DFT results

At the DFT-PBEsol level, Ba3ZrTi2O9 (barium zirconium titanium oxide) (space group P-3m1) shows a mean electron mass of 0.60 electron masses.

According to GLLB-SC, SrSnO3 (strontium tin oxide) (space group Cmmm) (constrained to the SrTiO3 lattice) has a mean electron mass of 0.29 electron masses.

At the DFT-r2SCAN level, In3P2Sb (space group Imm2) shows a mean electron mass of 0.04 electron masses.

According to PBE+D3(BJ), CsPbClBr2 (space group P4/mmm) has a mean electron mass of 0.21 electron masses.

At the DFT-PBE level, YNbO4 (space group P21/c) (remark: doubtful) shows a mean electron mass of 0.70 electron masses.

At the DFT-PBEsol level, Cu3In2AlO6 (copper indium aluminum oxide) (space group P-3m1) (+0.5% (10-10) biaxial strain) shows a mean electron mass of 0.54 electron masses.

According to DFT-PBE, thortveitite-type In2Ge2O7 ((010) biaxial strain, ε∥ = +3.6%, ε⊥ = 0) has a mean electron mass of 0.19 electron masses.

At the DFT-PBEsol level, HfGeO4 (space group I-4m2) shows a mean electron mass of 0.51 electron masses.

According to rSCAN, Ge2As2Te5 (space group P-3m1) (-0.8% (0001) biaxial strain) (remark: doubtful: the gap is so narrow that the bands may be inverted) has a mean electron mass of 0.06 electron masses.

At the rSCAN level, Ge2SbBiTe5 (space group P3m1) shows a mean electron mass of 0.09 electron masses.

According to DFT-PBEsol, SnGe2O6 (space group C222) has a mean electron mass of 0.39 electron masses.

According to DFT-r2SCAN, MnS (manganese sulfide) (space group Cmc21) (remark: doubtful) has a mean electron mass of 1.18 electron masses.

At the WC level, TiSiO4 (space group F-43m) shows a mean electron mass of 3.61 electron masses.

At the SCAN level, Al3GaSb2As2 (space group Cmm2) (+2.4% (001) biaxial strain) shows a mean electron mass of 0.13 electron masses.

At the DFT-PBEsol level, Cd4HfSnO8 (cadmium hafnium tin oxide) (space group P2/m) (+1% (010) biaxial strain) shows a mean electron mass of 0.16 electron masses.

At the DFT (LDA) level, ZnSiO3 (space group Ibam) (-0.5% uniaxial strain along [010]) shows a mean electron mass of 0.45 electron masses.